| formula | case | method | remark | equilibrium defect charge state across the full band gap of GaAs [e] |
|---|---|---|---|---|
| O vacancy near the Al₂O₃/As-terminated GaAs(001) interface | 5.9 Å into the amorphous Al2O3 from interface 1, the upper As-terminated (001) face of GaAs against Al2O3, at a site bonded to 3 Al | r2SCAN | one site in one model; shallow levels aren't counted | 0.00 |